DFT results

Ti4CuNi7Al4 (P-43m) | DFT (PBEsol) (remark: doubtful) | TiCu2Al–TiNi2Al mixing energy (Fm-3m endmembers as reference) 2.078 meV/atom